Computed values

Formula; System; Theory; Remark; log10(k∞/cm³ molecule⁻¹ s⁻¹) at 100 °C; log10(k∞/cm³ molecule⁻¹ s⁻¹) at 200 °C; log10(k∞/cm³ molecule⁻¹ s⁻¹) at 300 °C; log10(k∞/cm³ molecule⁻¹ s⁻¹) at 400 °C
gas-phase silyl group transfer between SiHCl₃ and Si₂H₆ producing SiH₃SiCl₃ and SiH₄; -; transition-state theory with Eckart tunneling on PW6B95-D3(BJ)//ωB97X-D3(BJ); not checked against measurements; -48.6; -41.4; -36.7; -33.4
gas-phase abstraction Rh(acac)3 + H → Rh(CH3C(O)CHC(CH2)O)(acac)2 + H2; acac: acetylacetonate; transition-state theory with Eckart tunneling on r2SCAN-D4//ωB97X-D3(BJ); not checked against measurements; -10.4; -10.3; -10.2; -10.2
the gas-phase silylation WO2Cl2 + SiH4 → WO2(SiH3)Cl + HCl; -; transition-state theory with Eckart tunneling on r2SCAN-D4//ωB97X-D3(BJ); not checked against measurements; -35.1; -30.3; -27.2; -24.9
MoO₂Br₂ + HI → MoO(OH)Br₂I (addition, gas phase); -; transition-state theory with Eckart tunneling on ωB97M-V//ωB97X-D3(BJ); "not checked against measurements; part of the path wasn't followed, so the barrier may be higher; may be far slower at low pressure"; -23.4; -21.4; -20.1; -19.1
the gas-phase abstraction Ir(EtCp)(cod) + OH → Ir(cyclo[C(CHCH3)CHCHCHCH])(cod) + H2O; cod: 1,5-cyclooctadiene; transition-state theory with Eckart tunneling on PBE0-D3(BJ)//ωB97X-D3(BJ); "not checked against measurements; overstated, as the saddle lies below the reactants"; -9.7; -10.3; -10.8; -11.1
gas-phase reaction Hf(CH3)2Cp2 + Si(OH)(NH2)3 → Hf(OSi(NH2)3)(CH3)Cp2 + CH4; "second reactant: a molecular model of a silanol on nitride; surface modeled: silicon nitride"; transition-state theory with Eckart tunneling on PBE0-D3(BJ)//ωB97X-D3(BJ); not checked against measurements; -18.6; -18.4; -18.3; -18.2
gas-phase formation of Ti(CH₃O)F₃ and HF from TiF₄ and CH₃OH by protonolysis; -; transition-state theory with Eckart tunneling on CCSD(T)//ωB97X-D3(BJ); "the same calculation in ωB97M-V missed its lab check on rates; its basis overbinds saddles with such heavy atoms, so the barrier is probably too low"; -15.2; -14.8; -14.6; -14.4
the gas-phase reaction NH3 + cyclo[OSiH2OSiH2OSiH2] → NH2SiH2OSiH2OSiH2OH; "second reactant: a molecular model of a siloxane ring of three Si; surface modeled: silica"; transition-state theory with Eckart tunneling on r2SCAN-D4//ωB97X-D3(BJ); not checked against measurements; -28.2; -24.9; -22.8; -21.2
the gas-phase ligand exchange Si(CH3)3(N(CH3)2) + SiH3N(CH3)2 → Si(CH3)2(N(CH3)2)2 + SiH3CH3; -; transition-state theory with Eckart tunneling on ωB97M-V//ωB97X-D3(BJ); not checked against measurements; -46.8; -40.7; -36.7; -33.8
homogeneous gas reaction in which WF₆ and AlCl₃ swap ligands to yield WClF₅ and AlCl₂F; -; transition-state theory with Eckart tunneling on PBE0-D3(BJ)//ωB97X-D3(BJ); "not checked against measurements; a lower saddle may exist"; -21.0; -19.8; -18.9; -18.3
the gas-phase insertion SiH2Cl2 + SiF2 → SiH2ClSiClF2; -; transition-state theory with Eckart tunneling on CCSD(T)//ωB97X-D3(BJ); "the same calculation in ωB97M-V missed its lab check on rates; may be far slower at low pressure"; -24.0; -22.0; -20.6; -19.7
gas-phase reaction Hf(CH3O)3Cp + SiH3NHSiH3 → Hf(N(SiH3)2)(CH3O)3 + CpH; "second reactant: a molecular model of an imide bridge; surface modeled: silicon nitride"; transition-state theory with Eckart tunneling on ωB97M-V//ωB97X-D3(BJ); not checked against measurements; -30.6; -27.7; -25.7; -24.3